Calculated properties

LAK gives ZrHf2C3 [P-3m1] a density of electronic states g(E) within roughly 0.2 eV on either side of the Fermi level of 0.112 states/eV per atom. DFT (PBEsol) predicts that a 2D sheet of NbNiSe4 has a density of electronic states g(E) within roughly 0.2 eV on either side of the Fermi level of 0.386 states/eV per atom. DFT (PBEsol) gives PdCo2Si6 [P-3m1] (-4.5% biaxial strain in the (10-10) plane) a density of electronic states g(E) within roughly 0.2 eV on either side of the Fermi level of 0.243 states/eV per atom. DFT (r2SCAN) gives AgSbSe2 [P4/mmm] (-0.75% axial strain in the [110] direction) a density of electronic states g(E) within roughly 0.2 eV on either side of the Fermi level of 0.272 states/eV per atom, a Fermi-surface average of vF of 3.970 10⁵ m/s, a strain energy of 0.488 meV/atom and a σ (uniaxial, tension positive) of -0.802 GPa.